Rb2PdF5 (P4/mmm, tetragonal), Br incorporated on the F sublattice (BrF) (6-fold site), 1 of 20 replaced; HSE06; density of states N(E) averaged over approximately EF ± 0.4 eV: 0.025 states/eV per atom
CoRhF6 (R-3, rhombohedral); PBEsol; heat of formation: -1.64 eV per atom
MgBeSnPbP4 (I-4, tetragonal); SevenNet-0 (machine-learned potential); elastic Debye temperature θD: 215.5 K
PdNiCu2 (R-3m); SevenNet-l3i5 (machine-learned potential); lowest zone-centre optic mode frequency (negative when imaginary): 70.47 cm^-1
V2WMo2 (R-3m, rhombohedral), (0001) slab, film thickness 13.3 Å; r²SCAN+SOC; surface formation energy: 3.27 J/m2
WMo2STe3Se2 (Cm, monoclinic); r²SCAN+rVV10; mean Se–neighbor distance (3 nearest neighbors): 2.535 Å; mean Te–neighbor distance (3 nearest neighbors): 2.722 Å
Sr10TeSSe8 (Cmmm); r2SCAN; Sr5SSe4–Sr5TeSe4 mixing energy (I4/mmm endmembers as reference): 4.692 meV/atom
YTaSe4 (C2/c); r2SCAN; calculated density: 6.494 g/cm³; nearest-neighbor distance averaged over all atoms: 2.564 Å; lattice constant a: 8.201 Å; cell length b: 14.18 Å; unit-cell parameter c: 6.408 Å; β (conventional cell): 126.5 degrees
CrCoGe (P63/mmc, hexagonal), Si incorporated on the Ge sublattice (SiGe), 1 of 12 replaced; r2SCAN; density of states N(E) averaged over approximately EF ± 0.4 eV: 0.565 states/eV per atom; near-EF spin polarization: 23.01 %; total magnetization of the cell: 39.9 μB; largest local magnetic moment (spin contribution): 2.885 μB
Cu2ZrTe3 (C2/m, monoclinic), (001) slab, film thickness 21.4 Å; LDA (remark: doubtful: it includes the strain energy of another functional's geometry); surface formation energy: 0.42 J/m2
Mg5Sc4 (I4/mmm), neutral Sc-on-Mg antisite (next to 8 Mg and 4 Sc), 27-atom cell; HISS (remark: doubtful: the average over energy may be far from the value at the Fermi level itself, and can even change the other way); density of states N(E) averaged over approximately EF ± 0.4 eV: 0.681 states/eV per atom
CdHg2SeTe2 (Cmc21, orthorhombic); Stillinger-Weber (force field) (remark: without LO-TO splitting); maximum zone-center phonon frequency (no LO-TO splitting): 234 cm^-1
TaRuRhGe, (100) film, about 8 Å thick; rev-vdW-DF2; density of states N(E) averaged over approximately EF ± 0.2 eV: 0.733 states/eV per atom
Bi4S2SeTe3 (Imm2); PBEsol; heat of formation: -0.06 eV per atom
YCu2Zn (Pnma, orthorhombic), (100) slab, film thickness 6.8 Å; r²SCAN+SOC; electron work function: 4.23 eV
Mg5AgIn4 (P4/mmm, tetragonal), (110) slab, film thickness 9.2 Å; r2SCAN; electron work function: 3.99 eV
Ti3Pd2PtGe2Si (Amm2, orthorhombic); HSE12s; theoretical band gap Eg: 0.00 eV
AlNbO4 (P21212, orthorhombic), neutral O vacancy (VO) (next to 1 Al and 2 Nb), 24-site supercell, all Δμ = 0 relative to the elemental phases; rSCAN (remark: doubtful: it includes the strain energy of another functional's geometry); E_form: 6.29 eV
Tl2CdGeS4 (I-42m, tetragonal); PBEsol (remark: doubtful); mean high-frequency relative permittivity: 8.269; zero-frequency electronic refractive index (directional average): 2.876
Ta2TiC3 (P-3m1), neutral Ta-on-Ti antisite, 48-atom cell; r²SCAN+SOC; density of states N(E) averaged over approximately EF ± 0.4 eV: 0.303 states/eV per atom
TaW2Mo4 (I4mm, tetragonal), (110) slab, film thickness 4.5 Å; r2SCAN; density of states N(E) averaged over approximately EF ± 0.2 eV: 1.121 states/eV per atom
In5AlAs3Sb3 (Amm2); LDA; density of states N(E) averaged over approximately EF ± 0.4 eV: 0.357 states/eV per atom
SnSi6 (C2/m, monoclinic), neutral interstitial Li atom (Li_i), simulation box of 42 atoms; r2SCAN; largest host-atom relaxation distance: 0.079 Å
Y3Mn2Ge7 (P2/m, monoclinic), neutral Mn vacancy (VMn), simulation box of 24 atoms; LDA; density of states N(E) averaged over approximately EF ± 0.4 eV: 0.710 states/eV per atom; near-EF spin polarization: -1.90 %; total magnetization of the cell: 1.869 μB; largest local magnetic moment (spin contribution): 1.855 μB
Nb3Se2 (I4/mmm, tetragonal); r²SCAN+D3(BJ); heat of formation: -0.72 eV per atom
FeIr2Co4 (Amm2, orthorhombic); PBEsol; heat of formation: 0.04 eV per atom
MgLa3Ce3Sn (P-4m2, tetragonal); PET-OMat-S (machine-learned potential); bulk modulus B0: 33 GPa
NaMnO4 (P21/c, monoclinic), neutral O vacancy (VO) (site 4 of 4), simulation box of 24 atoms; B3LYP; theoretical occupied-unoccupied gap: 2.246 eV; total magnetization of the cell: 2 μB; largest local magnetic moment (spin contribution): 0.791 μB
WMo3P6As2 (Cm, monoclinic), neutral W-on-As antisite (WAs) (next to 3 Mo and 1 P), 36-site supercell, all Δμ = 0 relative to the elemental phases; r2SCAN; E_form: 3.65 eV
NiAl2 (C2/m, monoclinic), (100) slab, film thickness 19.2 Å; PBEsol; electron work function: 4.47 eV
Ni3Ag3Sn2 (Pmm2, orthorhombic), neutral Ni-on-Sn antisite (NiSn) (site 2 of 2), simulation box of 32 atoms; LDA; density of states N(E) averaged over approximately EF ± 0.4 eV: 0.729 states/eV per atom
InSbSe3, sheet; HSE06; theoretical largest gap near EF: 0.906 eV; theoretical occupied-unoccupied gap: 0.906 eV